We ran LDA on ordered Mg0.25Zn0.75Ge0.5Si0.5N2 (No. 1) and found that its Zn2GeSiN4–Mg2GeSiN4 mixing energy (P21 endmembers as reference) is -2.198 meV per atom.